DFT results

ScPt2Sn (#123) | DFT (LDA) (remark: without LO-TO splitting) | top zone-centre optical mode: 230 cm-1
monoclinic SiAs, at 1.5 GPa | r2SCAN+D3(BJ) | lowest zone-centre optic mode frequency (negative when imaginary): 71.23 cm-1
MgAg2SnTe4 (#82) | WC | computed minimum direct energy gap: 0.211 eV
ordered Mg0.5Zn0.5SnSe2 (#111) | PET-OMat-S (machine-learned potential) (remark: doubtful: the cell is unstable against strain in DFT) | C11: 39.19 GPa | C12: 32.88 GPa | C13: 35.12 GPa | C33: 54.39 GPa | C44: -31.53 GPa
NiSe2 (#164), (0001)-plane biaxial strain: +1.2% | r2SCAN+D3(BJ) (remark: without LO-TO splitting) | top zone-centre optical mode: 270 cm-1
MgPb2Sn2S5 (#160) | PET-OMat-S (machine-learned potential) | isotropic shear modulus μ (Hill approximation): 26.96 GPa | VRH Young's modulus: 69.58 GPa | C11: 81.65 GPa | C12: 35.16 GPa | C13: 44.16 GPa | C33: 90.92 GPa
ordered Ba0.5Sr0.5 (#187) | GAM | average volume per atom: 60.8 Å3/atom
Ba4Li3AgP4 (#44) | DFT (r2SCAN) (remark: doubtful) | ε(0): 22.9
CrRh (#51) | HSE03 | computed band gap: 0.00 eV
dolomite-type SrMgC2O6, +2% biaxial (0001) strain at constant perpendicular cell length | r2SCAN+D3(BJ) | computed band gap: 5.73 eV
AgNi2In (P63/mmc) | DFT-PBEsol (remark: without LO-TO splitting) | top zone-centre optical mode: 229 cm-1
Ca2RhLiN (P4/mmm) | DFT (r2SCAN) | formation energy per atom: -0.49 eV atom⁻¹
Rh4Ni (#12) | DFT-PBEsol | average volume per atom: 13.0 Å3/atom
ordered In0.5Ga0.5P0.5Sb0.5 (#17) | DFT-PBEsol (remark: without LO-TO splitting) | top zone-centre optical mode: 296 cm-1
Ni2PdPt3Sb6 (#148) | DFT (LDA) | computed band gap: 0.00 eV
DyIrSi3 (#107), -1% [100] uniaxial strain | MVS (remark: doubtful: the cells may be in different spin or electronic states, so their differences needn't come from the stated change) | N(E) within ~0.2 eV of EF: 0.740 states/eV per atom | degree of spin polarisation around EF: -71.13 % | highest spin magnetic moment among all atomic sites: 4.872 μ_B; vs observed: unstrained DyIrSi3 (I4mm): ordered moment 8.7 μB (for Dy, average moment, incommensurate modulated structure, 161Dy Mossbauer)